{"formula": "3C-SiC", "sg": "F-43m", "case": "K on C's site, charge +3, no free-carrier scattering, 1e20 defects/cm³", "xc": "r²SCAN + T-matrix and Boltzmann transport", "remark": "this method missed its lab check on dopants that give free carriers; the defect's scattering is probably a little low", "mode-averaged phonon-defect scattering rate at 2 THz with only the interatomic force constants (IFCs) perturbed [ns⁻¹]": 0.66, "mode-averaged phonon-defect scattering rate at 3 THz with only the interatomic force constants (IFCs) perturbed [ns⁻¹]": 5.8, "mode-averaged phonon-defect scattering rate at 4 THz with only the interatomic force constants (IFCs) perturbed [ns⁻¹]": 140, "mode-averaged phonon-defect scattering rate at 6 THz with only the interatomic force constants (IFCs) perturbed [ns⁻¹]": 58, "mode-averaged phonon-defect scattering rate at 8 THz with only the interatomic force constants (IFCs) perturbed [ns⁻¹]": 140, "mode-averaged phonon-defect scattering rate at 12 THz with only the interatomic force constants (IFCs) perturbed [ns⁻¹]": 160}